Simulation summary

Q: What does DFT-PBEsol give for CdZn3O4 (R-3m, #166)?
A: The shear modulus (Hill average) is 60.22 GPa, the Young's modulus (Hill average) is 162.0 GPa, the elastic constant C11 is 254.8 GPa, the elastic constant C12 is 138.1 GPa and the elastic constant C13 is 127.0 GPa.

Task: estimate the DFT (r2SCAN) result for Ca2HgF6 (Immm, #71) (-2.4% biaxial strain in the (001) plane) (remark: without LO-TO splitting).
Answer: top optical phonon 395 cm⁻¹

Task: estimate the PET-OMAD-S (machine-learned potential) result for LaAgGa6 (P4/mmm, #123).
Answer: energy of formation -0.30 eV per atom

Q: What does WC give for Au6LiAg (Cmmm, #65) (remark: doubtful: it includes the strain energy of another functional's geometry)?
A: The energy of mixing from Au3Ag and Au3Li in the I4/mmm structure is 3.355 meV/atom.